Calculated properties

r2SCAN+rVV10 predicts that ZrCo$_2$Al in I4/mmm, tetragonal has a density of electronic states g(E) within roughly 0.4 eV on either side of the Fermi level of 0.414 states/eV per atom, a spin polarisation in the vicinity of the Fermi level of 63.34 % and a maximum local spin moment of 0.789 μB.
HSE06 predicts that Heusler ZrNi2In in Fm-3m has a theoretical bandgap energy of 0.00 eV.
r2SCAN+rVV10 gives Sr2TaNO3 in Cmcm (-3.6% biaxial strain in the (010) plane, other dimensions held) a ΔE vs. the undeformed cell of 45.57 meV atom⁻¹ and an average in-plane stress (σ$_{xx}$ + σ$_{yy}$)/2 (tensile > 0) of -15.12 GPa.
HSE06 predicts that Ti2AgAl3 in Cmmm has an incompressibility of 117 GPa.
In experiments on CrCo2Al (L2_1, Fm-3m), the band gap is 0 eV (metallic, no gap). HSE06 gives CrCo$_2$Al in I4/mmm, tetragonal a theoretical bandgap energy of 0.00 eV.
PET-MAD-S 1.6 (machine-learned potential) gives Mo3WO12 in P1 (remark: without LO-TO splitting) a top zone-centre optical mode of 997 cm⁻¹.
HSE06 gives Ba2LaRuO6 in R-3 (remark: not the ground state) a net magnetization of 0.30 Bohr magnetons per atom.
PBEsol gives Pb$_4$SnS$_4$Se in R$\bar{3}$m, rhombohedral ((0001) biaxial strain, ε = +1%) a min. optical phonon freq. at Γ (imag. as negative) of 20.86 cm⁻¹.